Computed values

formula & space group & system & theory & result \\
\hline
SrRhC2 & Amm2, #38 & - & r2SCAN & nearest-neighbour C–C distance 1.34 Å; nearest-neighbour bond length d(Rh–C) 2.02 Å; nearest-neighbour bond length d(Sr–C) 2.89 Å \\
Ba3Sr2Sb3 & P63/mcm, #193 & - & r²SCAN+rVV10 & B/G 1.51; longitudinal sound velocity 3.40 km/s; transverse acoustic velocity 2.01 km/s; Debye velocity 2.23 km/s; Debye temperature θD 195 K; κL,min 0.36 W m⁻¹ K⁻¹ \\
Sr2Rh5Zn5 & Pmmm, #47 & - & r2SCAN & bare Drude plasma energy 3.88 eV; lowest bare plasma energy over all polarisations 2.94 eV; lowest plasmon energy ħω_pl 12.66 eV; plasmonic figure of merit −ε′/ε″ at 633 nm 0.53; solar absorptance at zero transmittance 37 %; fraction of daylight transmitted by a 10-nm-thick film 29 % \\
Sc2SbSe & Pmmn, #59 & - & r2SCAN & absorption cross section per particle volume (C_abs/V) for a small sphere immersed in water, 400 to 700 nm 15 μm²/μm³; absorption cross section per particle volume (C_abs/V) for a small sphere immersed in water, 700 to 1350 nm 7.9 μm²/μm³ \\
Zr2MnGe2 & P4/mbm, #127 & - & r2SCAN & nearest-neighbour Ge–Ge distance 2.53 Å; nearest-neighbour bond length d(Mn–Ge) 2.64 Å; nearest-neighbour bond length d(Zr–Ge) 2.71 Å \\
C14H12N2O10Zn & P21/c, #14 & - & r²SCAN+rVV10 & energy above the convex hull 174 meV atom⁻¹; E_coh 5.12 eV per atom; mass density 2.01 g/cm³ \\
Cs4PrAc3O8 & R-3m & - & r²SCAN shifted to the HSE06 gap & static index of refraction (electronic only) 1.90; high-frequency relative permittivity 3.59; real refractive index (589 nm) 1.93; long-wavelength Δn 0.052; Δn(589 nm) 0.056; Abbe number (νd) 34 \\
VMnFe2 & F-43m & - & r2SCAN & local magnetic moment on V -1.83 μ_B; local magnetic moment on Mn 2.79 μ_B \\
Ca2Ag3Zn5 & P-4m2, #115 & - & r2SCAN & per-atom electron population of the occupied Ag(4d) states 9.9; occupied Ag 4d band center relative to the Fermi level -5.06 eV; per-atom electron population of the occupied Zn(3d) states 10; occupied Zn 3d band center relative to the Fermi level -7.47 eV \\
Sc3Au2Zn4 & C2/m & - & r2SCAN & width of the hyperbolic region 0.00 eV; average imaginary part of the interband relative permittivity (800–2500 nm) 36 \\
Y4Mg3Ir & P4/mmm & - & r2SCAN & real permittivity ε′ at 633 nm -2.7; dielectric loss factor ε″ at 633 nm wavelength 14 \\
C2H5NaO6P2Zn & P21/c & - & r²SCAN+rVV10 & 46 component of the elastic stiffness tensor in Voigt notation 2.7 GPa \\
Sn3SbTe4 & I4/mmm & - & r²SCAN+rVV10 & absorption cross section per particle volume (C_abs/V) for a small sphere immersed in water, 400 to 700 nm 8.8 μm²/μm³; absorption cross section per particle volume (C_abs/V) for a small sphere immersed in water, 700 to 1350 nm 2.4 μm²/μm³ \\
PdPt2B2 & Cc & - & r2SCAN & bare Drude plasma energy 4.59 eV; lowest plasmon energy ħω_pl 20.58 eV; solar absorptance at zero transmittance 48 %; fraction of daylight transmitted by a 10-nm-thick film 21 %; width of the hyperbolic region 0.00 eV; average imaginary part of the interband relative permittivity (800–2500 nm) 20 \\
PdSeBr2 & P-1, #2 & - & r²SCAN+rVV10 & in-plane effective electron mass m*e,∥ 0.71 m0; DOS effective mass md* of the conduction band 1.1 m0; conduction-band effective DOS at 300 K 3e+19 per cm³; energy difference between the first and second conduction bands 0.01 eV; effective hole mass 1.3 m0; hole effective mass parallel to the layers 1.5 m0 \\
CdInVF6 & C2 & - & HSE06 & calculated bandgap energy 3.23 eV \\
MoSb2S & C2/m, #12 & - & r2SCAN & ε2 at 0.5 eV excluding the intraband (Drude) term 12; ε2 at 0.75 eV excluding the intraband (Drude) term 21; ε2 at 1 eV excluding the intraband (Drude) term 11; ε2 at 1.25 eV excluding the intraband (Drude) term 9.3; ε2 at 1.5 eV excluding the intraband (Drude) term 10; ε2 at 2 eV excluding the intraband (Drude) term 16 \\
MgAg4Sn & Cmmm, #65 & recoil-free γ-ray resonance absorption by tin-119 & r2SCAN & Sn isomer shift relative to CaSnO3 or SnO2 2.00 mm/s; QS(Sn) -0.59 mm/s; EFG Vzz (Sn) 7.14 ×10²¹ V/m²; ηQ(Sn) 0.02 \\
KLaMnTe3 & Cmcm, #63 & - & r²SCAN+rVV10 & EFG Vzz (K) -0.50 ×10²¹ V/m²; ηQ(K) 0.09; absolute value of the nuclear quadrupole coupling constant of potassium 0.725 MHz; highest-frequency K NQR line 0.363 MHz; EFG Vzz (La) 5.50 ×10²¹ V/m²; ηQ(La) 0.10 \\
MgSnBi2 & I-42d, #122 & - & r²SCAN+rVV10 & color coordinate L* 68; CIELAB red-green coordinate a* -1; CIELAB b* (+ yellow, − blue) -5; C* value in CIELAB color space 5 \\
RbK2Sn2Br7 & Imm2, #44 & - & r²SCAN+SOC & valence-band spin-splitting energy 16 meV; conduction-band spin splitting 40 meV \\
Ba2Cd2Sb3 & C2/m, #12 & - & r²SCAN+rVV10 shifted to the HSE06 gap & n(589 nm) at 58° from c 3.70; RI at 589 nm (along b) 4.41; refractive index at 589 nm in a direction 21° from the a axis 4.45 \\
Sc3HfIr2 & Pmc21 & - & r2SCAN & color coordinate L* 74; CIELAB red-green coordinate a* 3; CIELAB b* (+ yellow, − blue) 2; C* value in CIELAB color space 4 \\
Fe2Ni9Sn & P4/mmm, #123 & - & HSE06 & calculated bandgap energy 0.00 eV \\
Ba3SbBO3 & P63/mmc, #194 & - & r²SCAN+rVV10 & ΔE(VB1–VB2) 0.10 eV \\
CoRuIr2 & I4/mmm, #139 & recoil-free γ-ray resonance absorption by ruthenium-99 & r2SCAN & Ru isomer shift δ (vs. Ru metal) -0.13 mm/s; quadrupolar coupling constant at the Ru nucleus -0.05 mm/s; EFG Vzz (Ru) -0.64 ×10²¹ V/m²; ηQ(Ru) 0.00 \\
Y2Bi4S9 & P-3c1, #165 & - & r²SCAN+SOC & valence-band spin-splitting energy 0.00 meV; α (VB spin splitting) 0.00 eV Å; conduction-band spin splitting 0.00 meV; k-linear conduction-band spin-splitting coefficient 0.00 eV Å \\
C12H28N6NiS2 & P-1 & - & r²SCAN+rVV10 & per-atom electron population of the occupied C(2p) states 2.9; C 2p-band center vs. VBM (occupied states) -5.61 eV; per-atom electron population of the occupied S(3p) states 4.4; S 3p-band center vs. VBM (occupied states) -2.42 eV \\
BaZnAl2 & R-3m, #166 & - & r2SCAN & wavelength of the reflectance dip 480 nm; reflectance R(λ_dip) 46 % \\
Hg3ZrSe2Br6 & P21/c & - & r²SCAN+rVV10 & mean Hg Bader volume 24.7 Å³; mean Zr Bader volume 12.7 Å³; mean Se Bader volume 28.3 Å³; mean Br Bader volume 35.3 Å³ \\
Cs3NaHg2F9 & P-3m1, #164 & - & r2SCAN & local magnetic moment on Hg 0.17 μ_B \\
WMoO6 & Amm2 & - & r2SCAN & EFG Vzz (W) -18.0 ×10²¹ V/m²; ηQ(W) 0.79; EFG Vzz (Mo) -8.57 ×10²¹ V/m²; ηQ(Mo) 0.80; absolute value of the nuclear quadrupole coupling constant of molybdenum 4.56 MHz; highest-frequency Mo NQR line 1.25 MHz \\